- Pb2Bi2S5, sheet, two layers, turned 180°, S over a deeper S: rev-vdW-DF2 EA 5.49 eV
- Ba3PtAu8 (R-3m, rhombohedral): r²SCAN electronic DOS in a window of about ±0.4 eV centered on the Fermi energy 0.448 states/eV per atom
- CrFeCoRu (I-4m2), 3 + 3 superlattice: r²SCAN (remark: doubtful) electronic DOS in a window of about ±0.4 eV centered on the Fermi energy 0.833 states/eV per atom, DOS spin polarization near EF -40.67 %, largest on-site spin moment 3.032 μB
- ordered Hf0.5Zr0.5Ge (P21/m, monoclinic), 4 + 4 superlattice: vdW-DF3-opt1 (remark: doubtful: it includes the strain energy of another functional's geometry) ΔEf -0.78 eV/atom
- Ta3FeNi (Cmme), 2 + 2 superlattice: PET-OMat-S (machine-learned potential) compression modulus 185 GPa
- LiLa2AuO2TeS (Pm, monoclinic), 2 + 2 superlattice: r²SCAN electron band mass 0.45 m0
- HfFe2Al (Fm-3m, cubic): PET-OMat-S (machine-learned potential) ΔEf -0.35 eV/atom
- TaWRu4In2 (R-3m, rhombohedral), 2 + 2 superlattice: PET-OMat-S (machine-learned potential) mean atomic volume 16.0 Å³/atom
- MnOF2 (P4/mmm, tetragonal): SCAN+rVV10 magnetic moment 0.75 μB per atom
- Zr2PtCo3Si2Ge2 (Pmm2, orthorhombic), 1 + 1 superlattice: MS0 electronic DOS in a window of about ±0.4 eV centered on the Fermi energy 0.420 states/eV per atom
- TiRhCu4 (F-43m, cubic): PET-OMat-S (machine-learned potential) compression modulus 158 GPa
- A15 Ta3Ge (Pm-3n): GGA-PBEsol theoretical bandgap energy 0.00 eV; vs measured: band gap = 0 eV (A15 (Cr3Si type), a metal, no gap)
- Cu2AuGaSe2S2 (Fmm2), 1 + 1 superlattice: PBEsol+DMFT highest long-lived on-site d-electron moment in the paramagnetic (PM) phase 0.015 μB, maximum equal-time d-shell moment 0.391 μB, QP mass enhancement 1.005
- BSiGeAs (P-4, tetragonal), 2 + 2 superlattice: MS2 (remark: doubtful: it includes the strain energy of another functional's geometry) ΔEf -0.01 eV/atom
- RhLiZnGa (P-1, triclinic), 2 + 2 superlattice: GGA-PBEsol mean atomic volume 13.7 Å³/atom
- Ta4VWMn2 (P4/mmm, tetragonal), 1 + 1 superlattice: optB88-vdW electronic DOS in a window of about ±0.4 eV centered on the Fermi energy 0.728 states/eV per atom